Simulation summary

Within rev-vdW-DF2, atomic Co adsorbed on Al/Co-terminated CoAl(110) precovered with 4.4 AlCl per nm² (A = 0.91 nm²) is found to have a shortest interfacial Co–Al bond, adsorbate Co to surface Al of 2.35 Å and a shortest adsorbate-surface Co-Co bond length of 2.63 Å.